Computed values

binary-encounter-Bethe (BEB) theory on G0W0 levels//ωB97X-D3(BJ) gives gaseous Al(OH) (name: hydroxoaluminium) (remark: not checked against measurements) a total electron ionization cross section at 10 eV of 0.284 Å², a total electron ionization cross section at 12 eV of 0.848 Å², a total electron ionization cross section at 15 eV of 1.86 Å², a total electron ionization cross section at 20 eV of 3.14 Å², a total electron ionization cross section at 30 eV of 4.61 Å² and a total electron ionization cross section at 50 eV of 5.52 Å².
binary-encounter-Bethe (BEB) theory on G0W0 levels//ωB97X-D3(BJ) gives gaseous InMe2(O2CH) (name: (formato)dimethylindium) (remark: not checked against measurements) a total electron ionization cross section at 10 eV of 0.000996 Å², a total electron ionization cross section at 12 eV of 0.473 Å², a total electron ionization cross section at 15 eV of 1.81 Å², a total electron ionization cross section at 20 eV of 5.09 Å², a total electron ionization cross section at 30 eV of 10.0 Å² and a total electron ionization cross section at 50 eV of 14.5 Å².
binary-encounter-Bethe (BEB) theory on G0W0 levels//ωB97X-D3(BJ) gives gaseous PH2(SH) (name: (sulfanyl)phosphine) (remark: not checked against measurements) a total electron ionization cross section at 10 eV of 0.000332 Å², a total electron ionization cross section at 12 eV of 0.689 Å², a total electron ionization cross section at 15 eV of 1.95 Å², a total electron ionization cross section at 20 eV of 4.22 Å², a total electron ionization cross section at 30 eV of 7.09 Å² and a total electron ionization cross section at 50 eV of 8.86 Å².
binary-encounter-Bethe (BEB) theory on Hartree-Fock orbitals with an ωB97M-V threshold gives gaseous VO(OMe)2 (name: dimethoxooxovanadium) (remark: not checked against measurements; its ionization threshold is unsure) a total electron ionization cross section at 10 eV of 0.0781 Å², a total electron ionization cross section at 12 eV of 0.194 Å², a total electron ionization cross section at 15 eV of 0.991 Å² and a total electron ionization cross section at 20 eV of 3.26 Å².
binary-encounter-Bethe (BEB) theory on G0W0 levels//ωB97X-D3(BJ) predicts that gaseous W(SiMe3)F5 (name: pentafluoro(trimethylsilyl)tungsten) (remark: not checked against measurements) has a total electron ionization cross section at 10 eV of 0.0181 Å², a total electron ionization cross section at 12 eV of 0.303 Å², a total electron ionization cross section at 15 eV of 1.41 Å², a total electron ionization cross section at 20 eV of 5.76 Å², a total electron ionization cross section at 30 eV of 13.0 Å² and a total electron ionization cross section at 50 eV of 19.6 Å².
binary-encounter-Bethe (BEB) theory on G0W0 levels//ωB97X-D3(BJ) predicts that gaseous Co(PF3)3 (name: tris(trifluorophosphine)cobalt) (remark: not checked against measurements) has a total electron ionization cross section at 10 eV of 0.261 Å², a total electron ionization cross section at 12 eV of 0.736 Å², a total electron ionization cross section at 15 eV of 1.58 Å², a total electron ionization cross section at 20 eV of 4.14 Å², a total electron ionization cross section at 30 eV of 10.5 Å² and a total electron ionization cross section at 50 eV of 17.5 Å².
binary-encounter-Bethe (BEB) theory on G0W0 levels//ωB97X-D3(BJ) gives gaseous Ni(O2CH) (name: (formato)nickel) (remark: not checked against measurements) a total electron ionization cross section at 10 eV of 0.146 Å², a total electron ionization cross section at 12 eV of 0.578 Å², a total electron ionization cross section at 15 eV of 1.55 Å², a total electron ionization cross section at 20 eV of 3.31 Å², a total electron ionization cross section at 30 eV of 5.97 Å² and a total electron ionization cross section at 50 eV of 8.59 Å².
binary-encounter-Bethe (BEB) theory on G0W0 levels//ωB97X-D3(BJ) gives gaseous ZnEt(SMe) (name: ethyl(methanethiolato)zinc) (remark: not checked against measurements) a total electron ionization cross section at 10 eV of 0.363 Å², a total electron ionization cross section at 12 eV of 1.26 Å², a total electron ionization cross section at 15 eV of 3.15 Å², a total electron ionization cross section at 20 eV of 6.81 Å², a total electron ionization cross section at 30 eV of 11.9 Å² and a total electron ionization cross section at 50 eV of 15.8 Å².
binary-encounter-Bethe (BEB) theory on G0W0 levels//ωB97X-D3(BJ) predicts that gaseous SnMe3Br (name: bromotrimethyltin) (remark: not checked against measurements) has a total electron ionization cross section at 10 eV of 0.0165 Å², a total electron ionization cross section at 12 eV of 1.05 Å², a total electron ionization cross section at 15 eV of 3.34 Å², a total electron ionization cross section at 20 eV of 7.95 Å², a total electron ionization cross section at 30 eV of 13.8 Å² and a total electron ionization cross section at 50 eV of 17.9 Å².
binary-encounter-Bethe (BEB) theory on G0W0 levels//ωB97X-D3(BJ) predicts that gaseous SiH2I (name: iodosilyl radical) (remark: not checked against measurements) has a total electron ionization cross section at 10 eV of 0.198 Å², a total electron ionization cross section at 12 eV of 1.12 Å², a total electron ionization cross section at 15 eV of 3.01 Å², a total electron ionization cross section at 20 eV of 5.63 Å², a total electron ionization cross section at 30 eV of 8.65 Å² and a total electron ionization cross section at 50 eV of 10.1 Å².
binary-encounter-Bethe (BEB) theory on Hartree-Fock orbitals with an ωB97M-V threshold predicts that gaseous FeBr(CO) (name: bromo(carbonyl)iron) (remark: not checked against measurements) has a total electron ionization cross section at 10 eV of 0.106 Å², a total electron ionization cross section at 12 eV of 0.598 Å² and a total electron ionization cross section at 15 eV of 1.87 Å².
binary-encounter-Bethe (BEB) theory on G0W0 levels//ωB97X-D3(BJ) predicts that gaseous Y(tBu)Cl2 (name: (tert-butyl)dichloroyttrium) (remark: not checked against measurements) has a total electron ionization cross section at 10 eV of 0.378 Å², a total electron ionization cross section at 12 eV of 1.09 Å², a total electron ionization cross section at 15 eV of 4.20 Å², a total electron ionization cross section at 20 eV of 9.74 Å², a total electron ionization cross section at 30 eV of 17.1 Å² and a total electron ionization cross section at 50 eV of 22.7 Å².
binary-encounter-Bethe (BEB) theory on G0W0 levels//ωB97X-D3(BJ) predicts that gaseous InS (name: indium monosulfide) (remark: not checked against measurements) has a total electron ionization cross section at 10 eV of 0.585 Å², a total electron ionization cross section at 12 eV of 1.76 Å², a total electron ionization cross section at 15 eV of 3.47 Å², a total electron ionization cross section at 20 eV of 5.48 Å², a total electron ionization cross section at 30 eV of 7.76 Å² and a total electron ionization cross section at 50 eV of 9.19 Å².
binary-encounter-Bethe (BEB) theory on G0W0 levels//ωB97X-D3(BJ) gives gaseous GeMe3(CH2tBu) (name: trimethyl(neopentyl)germane) (remark: not checked against measurements) a total electron ionization cross section at 10 eV of 0.0291 Å², a total electron ionization cross section at 12 eV of 0.851 Å², a total electron ionization cross section at 15 eV of 3.72 Å², a total electron ionization cross section at 20 eV of 10.5 Å², a total electron ionization cross section at 30 eV of 20.0 Å² and a total electron ionization cross section at 50 eV of 27.3 Å².
binary-encounter-Bethe (BEB) theory on Hartree-Fock orbitals with an ωB97M-V threshold gives gaseous MoEtCl4 (name: tetrachloro(ethyl)molybdenum) (remark: not checked against measurements) a total electron ionization cross section at 10 eV of 0.0792 Å², a total electron ionization cross section at 12 eV of 0.285 Å² and a total electron ionization cross section at 15 eV of 2.21 Å².